Computed values

When a lanthanum platinum borocarbide(112) slab (I4/mmm) is calculated with r²SCAN, the surface energy per unit area is 1.10 J/m2.
When a SrMo2O16P4(001) slab (P21/c) is calculated with r²SCAN, the surface energy per unit area is 0.82 J/m2.
When a ReV3(100) slab (Fm-3m) is calculated with r²SCAN, the surface energy per unit area is 3.23 J/m2.
We ran r²SCAN on the (100) surface of CrCoSi (Pnma) (remark: may be polar) and found that its surface energy per unit area is 2.62 J/m2.